DFT results

transition-state theory on r2SCAN+rVV10 predicts that tetrakis(dimethylamido)hafnium adsorbed on a full inhibitor layer of 2,2,6,6-tetramethyl-3,5-heptanedione (enol) (bound by Hthd → C11H19O2* + ½ H2; 1.3 per nm²), less one molecule per cell, on clean (110) surface of tungsten (1.48 nm² cell) (remark: not checked against measurements; with estimated vibrations) has a kB T² d ln k_des/dT for molecular desorption at 250 °C of 3.42 eV, a log10 of the frequency factor for molecular desorption in s⁻¹ at 250 °C of 23.7, a common logarithm of k_des in s⁻¹ for the molecularly adsorbed species leaving intact at 150 °C of -17.1, a common logarithm of k_des in s⁻¹ for the molecularly adsorbed species leaving intact at 250 °C of -9.3 and a common logarithm of k_des in s⁻¹ for the molecularly adsorbed species leaving intact at 350 °C of -4.0. transition-state theory on ωB97M-V//r2SCAN+rVV10 gives benzoic acid adsorbed on amorphous SiO2 with 4.1 OH per nm² (1.45 nm² cell) (remark: not checked against measurements; one patch of a glass that a learned potential made; the slab has a lower form) a kB T² d ln k_des/dT for molecular desorption at 250 °C of 1.32 eV, a common logarithm of k_des in s⁻¹ for the molecularly adsorbed species leaving intact at 150 °C of 3.5, a common logarithm of k_des in s⁻¹ for the molecularly adsorbed species leaving intact at 250 °C of 6.5, a common logarithm of k_des in s⁻¹ for the molecularly adsorbed species leaving intact at 350 °C of 8.5 and a common logarithm of k_des in s⁻¹ for the molecularly adsorbed species leaving intact at 450 °C of 10.0. transition-state theory on optB88-vdW//r2SCAN+rVV10 predicts that (1-ethyl-1,4-cyclohexadiene)(ethylbenzene)ruthenium adsorbed on a full inhibitor layer of trimethoxy(propyl)silane (bound by Si(nPr)(OMe)3 → SiC6H15O3* + ½ H2; 1.9 per nm²), less one molecule per cell, on bare Ru(0001) (1.57 nm² cell) (remark: not checked against measurements; with estimated vibrations) has a kB T² d ln k_des/dT for molecular desorption at 250 °C of 1.54 eV, a common logarithm of k_des in s⁻¹ for the molecularly adsorbed species leaving intact at 150 °C of 0.3, a common logarithm of k_des in s⁻¹ for the molecularly adsorbed species leaving intact at 250 °C of 3.8 and a common logarithm of k_des in s⁻¹ for the molecularly adsorbed species leaving intact at 350 °C of 6.1. transition-state theory on ωB97M-V//r2SCAN+rVV10 gives tricarbonyl(cycloheptatriene)molybdenum adsorbed on a full inhibitor layer of bis(dimethylamino)dimethylsilane (bound by SiMe2(NMe2)2 + H* → SiC4H12N* + C2H7N; 1.8 per nm²), less one molecule per cell, on amorphous Al2O3 with 7.2 OH/nm² (1.11 nm² cell) (remark: not checked against measurements; one patch of a glass that a learned potential made; the slab has a lower form; with estimated vibrations) a kB T² d ln k_des/dT for molecular desorption at 250 °C of 1.05 eV, a common logarithm of k_des in s⁻¹ for the molecularly adsorbed species leaving intact at 150 °C of 6.7, a common logarithm of k_des in s⁻¹ for the molecularly adsorbed species leaving intact at 250 °C of 9.1 and a common logarithm of k_des in s⁻¹ for the molecularly adsorbed species leaving intact at 350 °C of 10.7. transition-state theory on r2SCAN+rVV10 gives Mo(CO)6 adsorbed on a full inhibitor layer of trimethylamine (bound by NMe3 → C3H8N* + ½ H2; 3.3 per nm²) on clean (110) surface of molybdenum (1.54 nm² cell) (remark: not checked against measurements; it binds more strongly between the inhibitors; with estimated vibrations) a kB T² d ln k_des/dT for molecular desorption at 250 °C of 0.39 eV, a log10 of the frequency factor for molecular desorption in s⁻¹ at 250 °C of 16.4, a common logarithm of k_des in s⁻¹ for the molecularly adsorbed species leaving intact at 150 °C of 11.7 and a common logarithm of k_des in s⁻¹ for the molecularly adsorbed species leaving intact at 250 °C of 12.6. transition-state theory on r2SCAN+rVV10 gives RuO4 adsorbed on a full inhibitor layer of pivalic acid (bound by tBuCOOH + NH2* → C5H9O2* + NH3; 3.4 per nm²), less one molecule per cell, on amorphous Si3N4 with 4.3 NH2 and 4.3 NH per nm² (1.16 nm² cell) (remark: not checked against measurements; one patch of a glass that a learned potential made; the slab has a lower form; with estimated vibrations) a kB T² d ln k_des/dT for molecular desorption at 250 °C of 0.64 eV, a log10 of the frequency factor for molecular desorption in s⁻¹ at 250 °C of 15.4, a common logarithm of k_des in s⁻¹ for the molecularly adsorbed species leaving intact at 150 °C of 7.8, a common logarithm of k_des in s⁻¹ for the molecularly adsorbed species leaving intact at 250 °C of 9.3 and a common logarithm of k_des in s⁻¹ for the molecularly adsorbed species leaving intact at 350 °C of 10.2. transition-state theory on optB88-vdW//r2SCAN+rVV10 gives pyridine adsorbed on TiN(111), with a full layer of O in the places of the next N, and H on one O in three (0.93 nm² cell) (remark: not checked against measurements) a kB T² d ln k_des/dT for molecular desorption at 250 °C of 0.82 eV, a common logarithm of k_des in s⁻¹ for the molecularly adsorbed species leaving intact at 150 °C of 6.6, a common logarithm of k_des in s⁻¹ for the molecularly adsorbed species leaving intact at 250 °C of 8.5, a common logarithm of k_des in s⁻¹ for the molecularly adsorbed species leaving intact at 350 °C of 9.8 and a common logarithm of k_des in s⁻¹ for the molecularly adsorbed species leaving intact at 450 °C of 10.7. transition-state theory on HSE06-D3(BJ)//r2SCAN+rVV10 gives HfCl4 adsorbed on a full inhibitor layer of trimethoxy(phenyl)silane (bound by SiPh(OMe)3 + H* → SiC8H11O2* + CH4O; 2.5 per nm²) on amorphous HfO2 with 6.7 OH/nm² (1.19 nm² cell) (remark: not checked against measurements; one patch of a glass that a learned potential made; with estimated vibrations) a kB T² d ln k_des/dT for molecular desorption at 250 °C of 1.02 eV, a common logarithm of k_des in s⁻¹ for the molecularly adsorbed species leaving intact at 150 °C of 6.6, a common logarithm of k_des in s⁻¹ for the molecularly adsorbed species leaving intact at 250 °C of 8.9 and a common logarithm of k_des in s⁻¹ for the molecularly adsorbed species leaving intact at 350 °C of 10.5.